PdAuBi₄Sb₄ (C222)
functional: DFT (LDA)
electronic density of states near the Fermi level (within about 0.2 eV): 0.540 states/eV per atom

ZrBr3 (P63/mcm), +0.8% biaxial strain in the (11-20) plane
functional: r2SCAN+D3(BJ)
cell volume per atom: 31.2 Å³/atom